DFT results

transition-state theory on r2SCAN+rVV10 gives the reaction BH2* → BH* + H* (decomposition of an adsorbed fragment; the group's H moves to a surface Si atom that is three or more bonds from its site, and its B atom bonds to a surface Si atom that is two bonds from its site) at the two atoms of one dimer (Si-BH2 and Si-H) on otherwise bare Si(001)-(2×1) strained −1.5% in plane (surface cell area 2.29 nm²) (remark: this method missed its lab check on barriers; a lower path may exist; a state with two lone dangling bonds may have a lower, spin-polarized form; the surface rearranged as it relaxed) a log10 of the rate constant in s⁻¹ from the start of the path at 400 °C of 0.2, a log10 of the rate constant in s⁻¹ from the start of the path at 600 °C of 3.3, a log10 of the rate constant in s⁻¹ from the start of the path at 800 °C of 5.2 and a log10 of the rate constant in s⁻¹ from the start of the path at 1000 °C of 6.6.
transition-state theory on HSE06-D3(BJ)//r2SCAN+rVV10 predicts that the reaction O-H* + AlMe2(OiPr) → O-AlMe(OiPr)* + CH4 (first ligand exchange) on amorphous SiO2 with 4.1 OH per nm² (1.45 nm² cell) (remark: r2SCAN+rVV10 missed its lab check on barriers; one patch of a glass that a learned potential made; the reference surface relaxed to a lower form) has a log10 k (s⁻¹) for barrier crossing from the adsorbed state, 100 °C of 3.2, a log10 k (s⁻¹) for barrier crossing from the adsorbed state, 200 °C of 5.1, a log10 k (s⁻¹) for barrier crossing from the adsorbed state, 300 °C of 6.4 and a log10 k (s⁻¹) for barrier crossing from the adsorbed state, 400 °C of 7.3.